{"compound": "cubic diamond (C)", "system": "S_C-S_C complex, charge +1, C2h symmetry, atom: the other of the defect's two S, with 3 C and 1 S as neighbours", "method": "HSE06 at r2SCAN's lattice", "highest single-atom vibrational wavenumber with all other atoms frozen [cm^-1]": 849}
{"compound": "amorphous phase of Mo48Si12O40", "system": "from a melt-quench simulation", "method": "PBEsol", "remark": "its elements have begun to separate, so it may depend on the cell's size; a learned potential made the glass", "density of states at the Fermi level [states/(eV atom)]": 0.39}
{"compound": "clean Ir(111)", "system": "Al atom (bonded to H and 2 C) of intact adsorbed AlHMe2, coverage = 0.98/nm2", "method": "r2SCAN ΔSCF on r2SCAN+rVV10 geometries", "remark": "not checked against measurements; at best metastable, as a reacted form is lower", "initial-state part of the Al 2p3/2 shift (relative to Al bonded to H and 2 C in gaseous AlHMe2, after adding the adsorbate-free surface's work function) [eV]": 1.41}
{"compound": "β-Si3N4(0001) surface with 6.0 NH2 and 6.0 NH groups per nm²", "system": "Si atom (in C4H12N2Si; bonded to H and 2 N, and to N of the surface) of the adsorbed product of the step N-SiH(NMe2)2* + H → N-SiH(NMe2)(NMeCH2)* + H2 (earlier: SiH(NMe2)3 binds at N-H and loses NMe2 as HNMe2), coverage = 0.67/nm2", "method": "HSE06 ΔSCF on r2SCAN+rVV10 geometries", "remark": "not checked against measurements; the product may have lower forms", "Si 2p3/2 core-electron binding-energy shift relative to Si with H and 3 N neighbours in gas-phase SiH(NMe2)3 [eV]": -1.02}